{"compound": "Cs2Ag2ZnHgSe4", "space_group": "C222", "method": "rMS-RPBEl", "enthalpy of formation [eV per atom]": -0.56}
{"compound": "CsAgC2", "space_group": "P42/mmc", "method": "MACE-MPA-0 (machine-learned potential)", "enthalpy of formation [eV per atom]": 0.28}
{"compound": "Ti2Bi5S12", "space_group": "C2/m", "method": "HSE06 hybrid DFT", "enthalpy of formation [eV per atom]": -0.59}
{"compound": "Nb2WMoC4", "space_group": "Cm", "method": "DFT (PBEsol)", "enthalpy of formation [eV per atom]": -0.21}
{"compound": "KErTe2", "space_group": "R-3m", "method": "r2SCAN meta-GGA", "remark": "doubtful: the cell isn't fully relaxed", "enthalpy of formation [eV per atom]": -1.78}
{"compound": "CaSc2ZrO6", "space_group": "R3", "method": "DFT (PBEsol)", "enthalpy of formation [eV per atom]": -3.48}
{"compound": "Ti2ZnGe", "space_group": "I4/mmm", "method": "mBEEF", "enthalpy of formation [eV per atom]": -0.44}
{"compound": "Cs2SeF2Br4", "space_group": "I4/mmm", "method": "r²SCAN+D3(BJ)-ATM", "enthalpy of formation [eV per atom]": -1.62}